Simulation summary

| compound | space group | functional | result |
|---|---|---|---|
| CaAl2F8 | C2/m | hybrid DFT (HSE06) | calculated least direct gap 9.36 eV |
| CsRbCu4F12 | I-4m2 | hybrid DFT (HSE06) | calculated least direct gap 0.25 eV |
| Ni3Ta7O19 | P63/m | hybrid DFT (HSE06) | calculated least direct gap 1.54 eV |
| Mg2InRuO6 | R3 | DFT (r2SCAN) | calculated least direct gap 1.45 eV |
| RbNbO3 | R-3c | hybrid DFT (HSE06) | calculated least direct gap 5.52 eV |
| SrMg(CO3)2 | R-3 | hybrid DFT (HSE06) | calculated least direct gap 7.27 eV |
| VTe | P63/mmc | hybrid DFT (HSE06) | calculated least direct gap 1.35 eV; calculated band gap with spin-orbit coupling 1.21 eV |
| AlBO3 | Pbcn | hybrid DFT (HSE06) | calculated least direct gap 8.01 eV |
| B2CO | Pmn21 | hybrid DFT (HSE06) | calculated least direct gap 3.08 eV |
| Zr(CO3)2 | C2/c | r2SCAN+rVV10 | calculated least direct gap 4.09 eV |
| Cu2OF2 | Fddd | r2SCAN+U+rVV10 | calculated least direct gap 2.40 eV |
| Hf2CO2 | P63/mmc | r2SCAN+rVV10 | calculated least direct gap 1.03 eV |